Computed values

With DFT (PBEsol), we obtain for LuY2FeCo8 in R3m a ΔH_f of -0.17 eV per atom.
With r2SCAN meta-GGA, we obtain for MgZrCo2 in Fm-3m a ΔH_f of -0.07 eV per atom.
Calculations on Sr4Pd3Au5Sn2Ge6 in Fmm2 with PET-OMAD-S (machine-learned potential) yield a ΔH_f of -0.61 eV per atom.
Calculations on a sheet of WMoS2Te2 in P2/m (1 layer) with optB88-vdW (remark: doubtful: it includes the strain energy of another functional's geometry) yield a ΔH_f of -0.37 eV per atom.
Calculations on Zn2WMoN4 in P-6m2 with r2SCAN meta-GGA yield a ΔH_f of -0.41 eV per atom.
With r2SCAN+SOC, we obtain for SrCa2Zn2 in Cmmm (remark: doubtful: it includes the strain energy of another functional's geometry) a ΔH_f of -0.19 eV per atom.
Calculations on Pb3Cd2S5 in C2/m with DFT (PBEsol) yield a ΔH_f of -0.52 eV per atom.
With HSE06 hybrid DFT, we obtain for Cs2SnCl2I2 in I4/mmm a ΔH_f of -1.49 eV per atom.
With r2SCAN meta-GGA, we obtain for Sc2SiSe in R-3m a ΔH_f of -1.34 eV per atom.
Calculations on α-magnesium sesquicarbide with DFT-LDA yield a ΔH_f of 0.27 eV per atom. In the lab, Mg2C3 (Pnnm) shows a formation enthalpy of 79.5 kJ/mol (298 K).
Calculations on HfTiW2As4 in Cm with DFT-LDA (remark: doubtful: it includes the strain energy of another functional's geometry) yield a ΔH_f of -0.51 eV per atom.
With r2SCAN+rVV10, we obtain for NaGeP in P63mc a ΔH_f of -0.36 eV per atom.
With DFT (PBEsol), we obtain for BaAgSeF in P4/nmm a ΔH_f of -2.07 eV per atom.
With WC, we obtain for LiFeHf2O6 in R3 (remark: doubtful: it includes the strain energy of another functional's geometry) a ΔH_f of -2.64 eV per atom.
With rev-vdW-DF2, we obtain for TaSn2S3Te2Se in Cm a ΔH_f of -0.47 eV per atom.
With SevenNet-0 (machine-learned potential), we obtain for LaCuIrGe2 in I-4m2 a ΔH_f of -0.65 eV per atom.
With r2SCAN+D3(BJ)+SOC, we obtain for Ta2NbVS10 in Pm a ΔH_f of -0.84 eV per atom.
With SevenNet-0 (machine-learned potential), we obtain for Ti4GaC2As in P-6m2 a ΔH_f of -0.89 eV per atom.
With DFT (PBEsol), we obtain for Y2GeAs in Cmcm a ΔH_f of -1.26 eV per atom.
With DFT (PBEsol), we obtain for ordered Ba0.5Sr0.5Cl2 in R-3m a ΔH_f of -2.59 eV per atom.
Calculations on Y2RhSn in P21/m with HSE06 hybrid DFT (remark: doubtful: it includes the strain energy of another functional's geometry) yield a ΔH_f of -0.95 eV per atom.
Calculations on InGaAl4Sb2As4 in Cm with PET-OMAD-S (machine-learned potential) yield a ΔH_f of -0.26 eV per atom.
Calculations on ScZr5Ru4 in P4/mmm with PET-OMat-S (machine-learned potential) yield a ΔH_f of -0.48 eV per atom.
Calculations on Mg4SiGeO8 in Pmc21 with SevenNet-0 (machine-learned potential) yield a ΔH_f of -2.61 eV per atom.